With rev-vdW-DF2, we obtain for the reaction Ru(CH2CHCHCH2)(PhEt)* → Ru(cyclo[C(CH2CH2)CHCHCHCHCH])(CH2CHCHCH2)* + H* on Ru(10-15) precovered with 5.9 NH per nm² (1.69 nm² cell, PhEt: ethylbenzene) (remark: the barrier may be far too high, as the path may not begin at the reactant's lowest pose; the layer rearranges into a higher form than its reference, and a lower one may exist; the search may have missed a lower arrangement of the layer) a transition-state C–H bond length for the bond being broken of 1.48 Å, an imaginary frequency of the transition state (magnitude, rigid slab) of 793 cm^-1, a net adsorbate charge at the transition state from Bader analysis of -0.83 e and a zero-point vibrational energy correction to the forward reaction barrier of -0.19 eV.

With rev-vdW-DF2, we obtain for the bond scission of adsorbed CCCH$_2$O that gives CCCHO* and H* on iridium (100) a transition-state C–H bond length for the bond being broken of 1.20 Å, an imaginary frequency of the transition state (magnitude, rigid slab) of 317 cm^-1, a net adsorbate charge at the transition state from Bader analysis of -0.85 e and a zero-point vibrational energy correction to the forward reaction barrier of -0.09 eV.

With rev-vdW-DF2, we obtain for the reaction Rh(EtCp)(chd)* + O* → Rh(cyclo[C(CHCH3)CHCHCHCH])(chd)* + OH* on Rh(211) precovered with 7.9 O per nm² (1.78 nm² cell, chd: 1,3-cyclohexadiene) (remark: the layer rearranges into a higher form than its reference, and a lower one may exist) a transition-state C–H bond length for the bond being broken of 1.34 Å, a d(H–O) at the transition state for the incipient bond of 1.21 Å, an imaginary frequency of the transition state (magnitude, rigid slab) of 1208 cm^-1, a net adsorbate charge at the transition state from Bader analysis of 0.06 e and a zero-point vibrational energy correction to the forward reaction barrier of -0.14 eV.

With rev-vdW-DF2, we obtain for the bond scission of adsorbed CH$_3$CH(CH$_3$)OH that gives CH$_3$CH(CH$_2$)OH* and H* on platinum (111) a transition-state C–H bond length for the bond being broken of 1.46 Å, an imaginary frequency of the transition state (magnitude, rigid slab) of 925 cm^-1, a net adsorbate charge at the transition state from Bader analysis of 0.21 e and a zero-point vibrational energy correction to the forward reaction barrier of -0.14 eV.